Formula & Space group & Functional & Result \\
\hline
Rb3H6TeO6Cl3 & R-3c & r2SCAN meta-GGA & mean Bader charge on rubidium atoms 0.88 e; mean Bader charge on hydrogen atoms 0.61 e; mean Bader charge on tellurium atoms 3.48 e; mean Bader charge on chlorine atoms -0.81 e; mean Bader charge on oxygen atoms -1.23 e \\
Sr2Ni2Ga3 & C2/m & r2SCAN meta-GGA & mean Bader charge on strontium atoms 1.26 e; mean Bader charge on nickel atoms -0.70 e; mean Bader charge on gallium atoms -0.38 e \\
Hf5O2N5 & C2/m & r2SCAN meta-GGA & mean Bader charge on hafnium atoms 2.38 e; mean Bader charge on oxygen atoms -1.42 e; mean Bader charge on nitrogen atoms -1.82 e \\
Sr4Ta2O9 & P63/m & r2SCAN meta-GGA & mean Bader charge on strontium atoms 1.63 e; mean Bader charge on tantalum atoms 2.91 e; mean Bader charge on oxygen atoms -1.37 e \\
Rb8AuI4Cl3 & R-3m & r2SCAN+rVV10 & mean Bader charge on rubidium atoms 0.83 e; mean Bader charge on gold atoms -0.79 e; mean Bader charge on iodine atoms -0.81 e; mean Bader charge on chlorine atoms -0.86 e \\
Sc3MoO6 & R-3 & r2SCAN+U & mean Bader charge on scandium atoms 2.10 e; mean Bader charge on molybdenum atoms 1.93 e; mean Bader charge on oxygen atoms -1.37 e \\
TlRhCl6 & C2 & r2SCAN+rVV10 & mean Bader charge on thallium atoms 1.33 e; mean Bader charge on rhodium atoms 1.04 e; mean Bader charge on chlorine atoms -0.40 e \\
AuSb(PO4)2 & C2/m & r2SCAN meta-GGA & mean Bader charge on gold atoms 0.61 e; mean Bader charge on antimony atoms 3.29 e; mean Bader charge on phosphorus atoms 3.90 e; mean Bader charge on oxygen atoms -1.46 e \\
MgWB4 & Immm & r2SCAN meta-GGA & mean Bader charge on magnesium atoms 1.69 e; mean Bader charge on tungsten atoms 1.10 e; mean Bader charge on boron atoms -0.70 e \\
Cs2EuCl5 & Pnma & r2SCAN+rVV10 & mean Bader charge on cesium atoms 0.88 e; mean Bader charge on europium atoms 1.98 e; mean Bader charge on chlorine atoms -0.75 e \\
spinel CuCo2Se4 & - & r2SCAN meta-GGA & mean Bader charge on copper atoms 0.45 e; mean Bader charge on cobalt atoms 0.58 e; mean Bader charge on selenium atoms -0.40 e \\
Sr3TiTa2O9 & C2/m & r2SCAN+U & mean Bader charge on strontium atoms 1.63 e; mean Bader charge on titanium atoms 2.01 e; mean Bader charge on tantalum atoms 2.82 e; mean Bader charge on oxygen atoms -1.39 e \\